Calculated properties

[a mean-field microkinetic model on rev-vdW-DF2 (worse than guessing on published processes)] thermal ALD of TiSi2 on Si-terminated C49-TiSi2(021) (axes a < c < b) from Ti(C6H6)2, then Si2H6, doses: 10 Pa for 2 s then 100 Pa for 10 s, with 5 s purges (remark: this model missed its lab check; growth from the precursor alone may be false; the model has no sink for the precursor's carbon, so any that stays limits growth; no growth of TiSi2, with solid C favoured; that may be false, as this functional puts deposition too far uphill): net GPC (Si, 400 °C) = 0.00 atoms/nm², net GPC (Ti, 400 °C) = 0.00 atoms/nm²
[a mean-field microkinetic model on RPBE//rev-vdW-DF2 (worse than guessing on published processes)] thermal ALD of Ti5Si3 on Si/Ti-terminated Ti5Si3(0001) using TiCl4 and then Si3H8, doses: 10 Pa for 2 s then 100 Pa for 10 s, with 5 s purges (remark: this model missed its lab check; some by-products' volatility is assumed; self-limited growth, off the film's composition): net GPC (Si, 200 °C) = 1.7 atoms/nm², net GPC (Ti, 200 °C) = 0.87 atoms/nm²
[a mean-field microkinetic model on rev-vdW-DF2 (worse than guessing on published processes)] WSi2 thermal ALD with alternating WF6 and SiH2I2 pulses, WF6 first, on Si-terminated tetragonal WSi2(112), doses: 10 Pa for 2 s then 100 Pa for 10 s, with 5 s purges (remark: this model missed its lab check; some by-products' volatility is assumed; saturation is unsure, as dense layers rebuild the surface; no growth of WSi2; that may be false, as this functional puts deposition too far uphill): net GPC (Si, 100 °C) = 0.00 atoms/nm², net GPC (W, 100 °C) = 0.00 atoms/nm²
[a mean-field microkinetic model on RPBE//rev-vdW-DF2 (worse than guessing on published processes)] thermal ALD of TiSi on Si-terminated TiSi(210) (axes b < c < a) from Ti(CH3)2Cp2, then SiHCl3, then H2, doses: 10 Pa for 2 s then 100 Pa for 10 s then 100 Pa for 10 s, with 5 s purges (remark: this model missed its lab check; growth from the precursor alone may be false; the model has no sink for the precursor's carbon, so any that stays limits growth; some by-products' volatility is assumed; etching; that may be false, as this functional puts deposition too far uphill; etching may be this functional's error): net GPC (Si, 400 °C) = -1.9 atoms/nm², net GPC (Ti, 400 °C) = -1.9 atoms/nm²